Cs4RuO4 in C2/m by DFT (r2SCAN) -> magnetic moment per atom 0.22 μ_B/atom
copper antimony ditelluride in Amm2 by hybrid DFT (HSE06) -> density of states within about 0.2 eV of the Fermi energy 0.325 states/eV per atom, ⟨vF⟩ 7.581 10⁵ m/s